At the DFT-HSE06 level, Th$_{3}$GeSi$_{4}$ [#43] shows an E$_{form}$ of -0.7 eV/atom.